Computed values

| crystal | space group | case | method | theoretical band gap [eV] |
|---|---|---|---|---|
| SnSbAs2 | R3m | - | HISS | 0.00 |
| Lu6TaO12 | R-3 | biaxially strained by -3% in the (0001) plane | vdW-DF2 | 0.00 |
| BaCu2TiS4 | I222 | external pressure of 4.5 GPa | GW (G0W0 from HSE06) | 1.49 |
| Sr3Bi2O8 | R-3m | on the lattice of Sr3V2O8 | r2SCAN | 1.79 |
| KAu2P | I-42d | biaxially strained by +0.75% in the (001) plane | vdW-DF-C09 | 1.04 |
| Cu4AlInS6 | Cm | +2% uniaxial strain along [001], other dimensions held | HISS | 0.00 |
| LaHBrI | P-3m1 | - | GW (G0W0 from HSE06) | 5.37 |
| HfP2O6F2 | P-3m1 | - | DD-RSH-CAM | 9.36 |